{"formula": "the first transition state in the aqueous cleavage of the Si-O bond of Si(OSiH3)(OH)2-OSiH3 (a cluster model of SiO2) by HF2⁻", "case": "3 further explicit waters, etchant at 1 mol/L, associative path; at this point: Si-F forms and H transfer", "xc": "B3LYP-D4/C-PCM", "Si(central)–O(leaving) bond length [Å]": 1.675, "magnitude of the imaginary frequency ν‡ [1/cm]": 157, "length of the partially formed Si-F bond [Å]": 2.188, "attack angle relative to the bond to the leaving group [deg]": 176}
{"formula": "N occupying the oxygen site in amorphous 3:1:2 In-Ga-Zn oxide", "case": "original local environment of the O site: 1 Ga at 1.88 Å, 1 Zn at 2.01 Å, 2 In at 2.10 and 2.16 Å", "xc": "HISS", "remark": "a learned potential made the glass; not checked against measurements, and a related check on crystals missed; one site in one model; may include the glass's own relaxation", "transition level ε(1+/1-) measured down from the CBM [eV]": 0.72, "transition level ε(1+/1-) measured from the VBM [eV]": 2.34}
{"formula": "a-InGaZnO (In:Ga:Zn = 1:1:4)", "case": "O atom (neighbours Ga at 1.84 Å (which has 4 O), Zn at 1.91 Å (4 O), Zn at 1.94 Å (4 O)), pristine, quenched model 4, 1 eV broadening, energies calibrated against the measured ZnO peak", "xc": "r²SCAN with half a core hole", "remark": "such values missed their lab check; a learned potential made the glass", "O K-edge XANES onset energy at σ = 0.25 Mb [eV]": 532.06, "normalized first moment of the O K-edge XAS spectrum over 528–548 eV [eV]": 538.94, "O K-edge NEXAFS peak position (1st of 2) [eV]": 537.1, "O K-edge photoabsorption peak location (no. 2 of 2) [eV]": 543.5}
{"formula": "aqueous conversion of [Sc(NH2OH)(H2O)6]³⁺ (capped trigonal prismatic, singlet, ligand bound by 1 O on N, protonated at amine N) to [Sc(NH2OH)(H2O)7]³⁺ (dodecahedral, singlet, ligand bound by 1 O on N, protonated at amine N)", "case": "balanced by liquid water; ligand, in any protonation state: hydroxylamine", "xc": "ωB97M-V/SMD//B3LYP-D4 with 12 explicit outer waters and a learned potential's vibrations", "remark": "not checked against measurements; unsure by about 10 kJ/mol; a structure keeps a stray imaginary mode", "standard Gibbs free energy change at 25 °C [kJ/mol]": 11.0}
{"formula": "the gas-phase dissociation GaMe2Cl → GaMeCl + CH3", "xc": "PBE0-D3(BJ)//ωB97X-D3(BJ)", "remark": "not checked against measurements", "0 K bond dissociation energy [eV]": 3.09}
{"formula": "breaking of the In-P bond in a cluster model of InP, InCl2(H2O)-PH2, on reaction with HF in the aqueous phase", "case": "explicit solvation by 3 further H2O, 1 mol dm⁻³ etchant, mechanism in which the metal first coordinates the new ligand", "xc": "LC-ωPBE-D3(BJ)/SMD//B3LYP-D4", "remark": "this method missed its lab check; the change with temperature is unreliable; the metal has fewer neighbors than in many solids, so may react far more easily than its film; the metal may hold too few waters; ωB97M-V's barriers on metals are below measured ones", "log10 of the per-bond transition state theory rate in s⁻¹ at 80 °C in 1 M etchant": 4.0}
{"formula": "bare W(110) surface", "case": "reaction Ru(EtCp)2 → C14H17Ru* + H* (by C-H scission; Ru(EtCp)2 = bis(ethylcyclopentadienyl)ruthenium) at a full inhibitor layer of trimethoxy(propyl)silane (bound by Si(nPr)(OMe)3 → SiC5H13O2* + CH2O* + ½ H2; 2.0 per nm²), less one molecule per cell,, supercell area 1.48 nm², p_gas = 10 Pa", "xc": "transition-state theory on rev-vdW-DF2//r²SCAN+rVV10", "remark": "not checked against measurements; the reference layer relaxed to a lower form; with estimated vibrations", "log10 of the net turnover frequency in s⁻¹ at 150 °C, neglecting competing reactions": 4.2, "log10 of the net turnover frequency in s⁻¹ at 250 °C, neglecting competing reactions": 4.1, "log10 of the net turnover frequency in s⁻¹ at 350 °C, neglecting competing reactions": 4.1}
{"formula": "4H-silicon carbide", "sg": "P63mc, hexagonal", "case": "point defect B_C, 2a site, CN = 4 (Si), d_avg = 1.89 Å", "xc": "DD-RSH-CAM", "remark": "a charge may not be stable; this method missed its lab check", "transition level ε(1+/0) measured from the VBM [eV]": 0.30, "transition level ε(1+/0) measured down from the CBM [eV]": 3.03, "transition level ε(0/1-) measured from the VBM [eV]": 0.76, "transition level ε(0/1-) measured down from the CBM [eV]": 2.58, "measured": "SiC (4H, P63mc): defect level above the valence band = 300 meV (for B, acceptor, shallowest level), defect level above the valence band = 0.3 eV (for B, acceptor)"}